wurtzite AlN (space group P63mc), C on N's site next to Zr on Al's site, charge -1, spin 1/2, about Cs symmetry, nucleus: Al with 4 N at 1.86 to 1.91 Å, 3.01 Å from the atom with the most spin by r2SCAN on HSE06 geometries (remark: the isotropic part lacks core polarization) => isotropic ²⁷Al HFCC 31.5 MHz, ²⁷Al anisotropic hyperfine constant b (A∥ = a + 2b) -0.47 MHz
corundum (Al₂O₃), Co interstitial, charge +2, spin 3/2, about Ci symmetry, nucleus: Al with 6 O at 1.83 to 2.03 Å, 3.69 Å from the atom with the most spin, mean of 2 alike by r2SCAN on HSE06 geometries (remark: the isotropic part lacks core polarization) => isotropic ²⁷Al HFCC 1.90 MHz, ²⁷Al anisotropic hyperfine constant b (A∥ = a + 2b) 0.54 MHz